Computed values

Within DFT-r2SCAN, Sr2CaPt4In3 [P-4m2] is found to have a color coordinate L* of 78, a CIE a* of 0.00, a CIELAB b* of 15 and a chroma C* of 15.

Within r²SCAN+rVV10 shifted to the HSE06 gap, K2ReOBr5 [I4mm] is found to have a refractive index at 589 nm (E ⊥ c) of 2.02 and an index of refraction for c-polarized light (589 nm) of 2.10.

Within r²SCAN+rVV10 shifted to the HSE06 gap, Rb2Pr2PaSe6 [C2/m] (remark: 4f levels left out) is found to have a computed onset energy in excess of the band gap Eg of 0.06 eV, a direct absorption onset at α = 10 μm⁻¹ of 4.24 eV, a direct absorption coefficient at 589 nm of 1.4 per μm and a η_max of an ideal 0.5 μm thick solar cell (direct transitions only) of 15.8 %.

Eu5Pb3 [I4/mcm] was studied in DFT-r2SCAN, where its E_form equals -0.7 eV/atom.

Within DFT-HSE06, C14H13N2O6V [P-1] is found to have a computed VBM–CBM gap of 2.1 eV.

YAu4Sb [F-43m] was studied in DFT-r2SCAN, where its mean Bader charge on yttrium atoms equals 1.89 e, its mean Bader charge on gold atoms equals -0.42 e and its mean Bader charge on antimony atoms equals -0.22 e.

Within DFT-r2SCAN, AcZn2AlSi [Imm2] is found to have a DOS at EF with SOC of 0.24 per eV per atom.

Within DFT-r2SCAN, MoZn [I4/mmm] is found to have a Fermi-level DOS projected onto Mo 4d orbitals (per eV per Mo atom) of 0.49 and a Fermi-level DOS projected onto Zn 3d orbitals (per eV per Zn atom) of 0.011.

Within DFT-r2SCAN, Gd2W4O15 [P21/c] is found to have an occupation n_2p per O atom of 4.8 and an oxygen 2p band centre (filled states only, valence band top at zero) of -1.91 eV.

Within DFT-r2SCAN, TiVSi [Pnma] is found to have a color coordinate L* of 76, a CIE a* of 1, a CIELAB b* of 1 and a chroma C* of 1.

Cs2Ca2NpO6 [C2/m] was studied in r²SCAN+U, where its E_form equals -2.8 eV/atom.

YUF6 [Fm-3m] was studied in DFT-HSE06, where its computed direct band gap equals 2.21 eV.